FeCoPdCu in Pmmm, biaxially strained by -1.5% in the (001) plane by PET-OMat-S (machine-learned potential) → E_strain 4.980 meV/atom, mean biaxial stress (tension positive) -4.381 GPa
2H-CuGaO2, biaxially strained by -1% in the (0001) plane by GGA-PBE → E_strain 2.112 meV/atom, mean biaxial stress (tension positive) -2.730 GPa